DFT results

| Crystal | Space group | Case | Functional | Remark | Result |
|---|---|---|---|---|---|
| amorphous Ga-Zn oxide (Ga:Zn = 1:5) | - | Ga atom (bonded to 4 O; 3.76 Å from the defect) at interstitial H (charge +1; as a hydroxyl; nearest metals Zn at 2.3 Å, Zn at 2.4 Å, Zn at 2.4 Å, Ga at 2.6 Å and Zn at 3.1 Å) | r2SCAN meta-GGA | such values missed their lab check; a learned potential made the glass; includes a lasting rearrangement of the glass | nuclear quadrupole coupling constant C_Q of ⁷¹Ga 19.8 MHz; EFG tensor asymmetry 0.34 |
| bare α-Al2O3(0001) | - | ordered monolayer of the phosphonic acid C11H26NO3P (R-PO(OH)2 → RPO3H* + H*, R = 11-aminoundecyl, H* on a surface anion), 5.11 molecules per nm², 1 per cell | r²SCAN+rVV10 on rev-vdW-DF2 geometries | not checked against measurements; protons moved, so the layer isn't quite the equation's product; includes a rearrangement of the surface | ΔE_rxn per molecule (vs uncoated surface + gas, negative if favourable) -4.67 eV |
| β-trisilicon tetranitride | - | Hf–O complex (HfSi–ON), charge +1, on the N site with 3 Si at 1.73 Å, atom: O with 2 Si at 1.72 to 1.73 Å and 1 Hf at 2.04 Å, part of the defect | r²SCAN ΔSCF | such values missed their lab check | ΔEB(O 1s) relative to O_N (q = +1) -0.54 eV; initial-state O 1s binding-energy shift with respect to the O_N defect with charge +1 -0.63 eV; final-state relaxation contribution to the O 1s BE shift (reference: O on the N sublattice at charge +1) 0.09 eV |
| ordered Mg0.75Cd0.25Te | #215 | Mg-site Ni (NiMg), ordered phase of the alloy | DD-RSH-CAM | this method missed its lab check | highest stable charge q 0.00 e; lower limit of the stable charge states -1 e |
| ScAl7N8 | Cm | K on Sc's site, an ordered alloy, with the pure elements as reservoirs | r²SCAN with HSE06 band edges + a polaron self-interaction correction | not converged with the cell's size; not checked against measurements | energy of defect formation with the Fermi level at the gap centre 8.71 eV; preferred defect charge q with the electron chemical potential at mid-gap -1 e |
| SiH2Cl2* → SiHCl2* + H* on Si-terminated NiSi2(111) with 15.6 Si/nm² preadsorbed | - | surface cell area 1.15 nm² | rev-vdW-DF2 | this method missed its lab check on clean surfaces' barriers | transition-state energy relative to the adsorbed reactant 0.71 eV; ETS − E(gas-phase reactant) 0.40 eV; transition-state destabilization relative to the clean surface, both energies referenced to the gas (positive = less stable) 0.25 eV |
| CH3CH2OH(ads) → CH3CHOH(ads) + H(ads) on Mo(110) at an O precoverage of 10.7 nm⁻² | - | surface cell area 1.12 nm² | r²SCAN+rVV10//rev-vdW-DF2 | the same calculation in rev-vdW-DF2 missed its lab check on clean surfaces' barriers; the layer has a lower arrangement that the search missed; any barrier to entering the layer is left out | ETS − E(gas-phase reactant) -0.07 eV |
| Mo at the Σ27 (115)[1-10] symmetric tilt grain boundary in fcc Cu | - | substituting for Cu, 1.0 solute atoms per nm² | r2SCAN meta-GGA | may depend on the cell's size | shortest Mo-Cu contact 2.56 angstrom; QTAIM (Bader) atomic charge of the Mo solute 0.59 e; normal expansion relative to the clean grain boundary 0.02 angstrom |
| elemental silicon | - | In–Co complex (In_Si–Co_i), charge 0, spin 1, about C3v symmetry, nucleus: Si with 3 Si at 2.33 to 2.34 Å, 1 In at 2.59 Å and 1 Co at 2.80 Å, 2.8 Å from the atom with the most spin, mean of 3 alike | PBEsol on HSE06 geometries | - | N↑ − N↓ in the atom's Voronoi cell 0.055 electrons |
| transition state for protolytic elimination of HI from NbI5 + CH3CH(CH3)OH to form Nb(CH3CH(CH3)O)I4 in the gas phase | - | S = 0 pathway | ωB97X-D3(BJ) | - | modulus of the imaginary frequency ω‡ 962 cm-1; sum of Hirshfeld charges on the atoms of the first reactant -0.02 e |
| [Hf(C4H6NO4)(OH)3(H2O)2](aq) | - | distorted octahedral, singlet, ligand bound by 1 carboxyl O, protonated at amine N; ligand, in any protonation state: L-aspartate | B3LYP-D4/C-PCM with no outer waters | - | O–H bond length for the most positively charged H 0.970 angstrom; zero-point vibrational energy 525.2 kJ mol⁻¹; Hf coordination number 6 |
| adsorbed Cl2 on clean GaAs(110) | - | coverage 0.74 per nm², reacted: split into Cl (on As) and Cl (on Ga), 1 Cl-Cl bond opened | ωB97M-V//r²SCAN+rVV10 | the same calculation in r2SCAN+rVV10 missed its lab check; other products may be lower | reactive adsorption energy from the gas (negative if exothermic) -3.36 eV |
| amorphous Al2O3 on amorphous InGaZn4O7 | - | W on Zn's site with added H (charge +5; 1.9 Å into the amorphous InGaZn4O7 from the interface; nearest its centre are O at 0.9 Å, H at 1.3 Å and W at 1.3 Å) in a stack | PBEsol on HSE06 geometries | atoms' shifts narrowly missed their lab check; one small model of the interface; includes a wider rearrangement of the stack; an unsure alignment | defect-induced initial-state Zn 2p core-level shift for one atom 3.4 Å from the defect center 0.71 eV; defect-induced initial-state O 1s core-level shift for one atom 3.5 Å from the defect center 0.38 eV; defect-induced initial-state Ga 2p core-level shift for one atom 3.6 Å from the defect center 0.69 eV; defect-induced initial-state O 1s core-level shift for one atom 3.7 Å from the defect center 0.60 eV; defect-induced initial-state Zn 2p core-level shift for one atom 4.4 Å from the defect center 0.57 eV |
| HCOOH(ads) → HCO(ads) + OH(ads) on EtCp-precovered Ir(111) (1.9 (EtCp) per nm²) | - | surface cell area 1.61 nm² | optB88-vdW//rev-vdW-DF2 | the same calculation in rev-vdW-DF2 missed its lab check on clean surfaces' barriers; any barrier to entering the layer is left out | ETS − E(gas-phase reactant) -0.35 eV |
| H diffusion along the coincidence interface of Cu(111) with Ta-terminated trigonal Ta2N(0001) | - | 13:9 lattice match, 13.9° rotation, strains of -1.2% and -1.2% in Ta2N | r2SCAN meta-GGA | this method missed its lab check; an idealized interface | activation enthalpy of diffusion in the [-101] direction, including any defect formation enthalpy 0.55 eV; activation enthalpy of diffusion in the [1-21] direction, including any defect formation enthalpy 0.55 eV; activation energy in the easiest direction minus the bulk value 0.18 eV; difference between grain-boundary and bulk activation energies plus segregation energy (lowest-barrier direction) -0.32 eV |
| gallium(III) nitride | - | Fe–N complex (Fe_Ga–N_i), charge 0, spin 2, about Cs symmetry, nucleus: Ga with 4 N at 1.92 to 1.93 Å, 3.34 Å from the atom with the most spin, mean of 2 alike | HSE06 hybrid DFT | - | ⁶⁹Ga quadrupolar coupling constant CQ 17.7 MHz; asymmetry parameter of the electric-field-gradient (EFG) tensor 0.46; N↑ − N↓ in the atom's Voronoi cell 0.005 electrons; s-orbital spin population in the atom's PAW sphere 0.002 electrons; local p-channel spin population (PAW-sphere projection) 0.004 electrons |
| h-boron nitride | - | Be–Be complex (BeB–BeB), at the measured lattice, charge -1, spin 1/2, about C2 symmetry, nucleus: B with 3 N at 1.41 to 1.47 Å, 3.86 Å from the atom with the most spin, mean of 2 alike | r²SCAN on HSE06 geometries | in a test radical the isotropic part was over 25% off the all-electron value | isotropic ¹¹B hyperfine coupling constant 2.52 MHz; dipolar hyperfine coupling T of ¹¹B (A∥ = a_iso + 2T) 1.24 MHz |
| amorphous In-Ga-Zn oxide (In:Ga:Zn = 1:4:1) | - | O atom (neighbours Ga at 1.81 Å (which has 4 O), Zn at 2.03 Å (4 O), In at 2.12 Å (6 O)), defect-free, quenched sample 6, 1 eV broadening, energy scale calibrated to ZnO's measured peak | r²SCAN with half a core hole | not checked against measurements; a learned potential made the glass | maximum cross-section σ_max of the 1st of 3 O K-edge absorption peaks 1.27 Mb; oxygen K-edge photoabsorption cross section at peak 2 of 3 0.88 Mb; σ_abs at the 3rd of 3 O K-edge peaks 0.74 Mb |
| a-In–Ga–Zn–O with cation ratio In:Ga:Zn = 2:3:1 | - | O atom (bonded to 2 Ga and 1 Zn; 3.13 Å from the defect) at interstitial H (charge -1; as a hydroxyl; nearest metals Ga at 2.4 Å, Zn at 2.6 Å, In at 2.8 Å, Ga at 3.0 Å and Ga at 3.1 Å) | LAK on r²SCAN geometries | such values missed their lab check; a learned potential made the glass; metals trap two of the electrons, and in HSE06 such forms are almost never as stable as charge +1; includes a lasting rearrangement of the glass | ¹⁷O C_Q 4.58 MHz |
| ZrB2 | P6/mmm | Si migration by the interstitial mechanism | optB86b-vdW on r²SCAN geometries | not checked against measurements; a lower path may be missing | migration barrier within the (001) plane 4.26 eV |
| Si3H8* → SiH3SiHSiH3* + H* on Ru/Si-terminated CsCl-type RuSi(110) with 7.2 Cl/nm² preadsorbed | - | surface cell area 0.97 nm² | RPBE//rev-vdW-DF2 | the surface itself rearranges; the layer rearranges into a higher form than its reference, and a lower one may exist; it may split as it lands; the barrier may be too high, as the path starts above the reactants' lowest state | transition-state energy relative to the adsorbed reactant 1.19 eV |
| lead zirconate titanate 50/50 | #160 | Pb-site Rh (RhPb), at the 3a Wyckoff position with 9 O nearest neighbours, average distance 2.77 Å | r²SCAN with HSE06 band edges | a charge may not be stable | ZPL energy for electron capture by the 0 charge state 2.15 eV; E_rel (e⁻ capture at q = 0) 0.63 eV; average phonon energy for electron capture in charge state 0 44 meV; classical electron capture barrier for charge state 0 0.92 eV; emission FWHM at room temperature for electron capture in charge state 0 0.47 eV |
| monoclinic hafnium dioxide | #14 | Al–Si complex (AlHf–SiHf), charge 0, spin 1/2, about C1 symmetry, nucleus: Al with 6 O at 1.86 to 2.01 Å, part of the defect, 4.95 Å from the atom with the most spin | HSE06 hybrid DFT | a lower, rearranged state exists; the isotropic part lacks core polarization | smallest-magnitude principal component of A(²⁷Al) -0.20 MHz; intermediate-magnitude principal value of the ²⁷Al hyperfine tensor -0.22 MHz; largest-magnitude principal value of the ²⁷Al hyperfine tensor 0.72 MHz |
| ordered Hf0.5Zr0.5O2 | #7 | La–vacancy complex (LaZr–VO), O site, CN = 1 Hf + 2 Zr, ⟨d⟩ = 2.11 Å, M = 1 μB (q = +2) and 0 μB (q = +1) | HSE06 hybrid DFT | such barriers missed their lab check, and real ones can be far lower | electron capture barrier Eb (classical, CCD, initial charge state q = +2) 1.66 eV |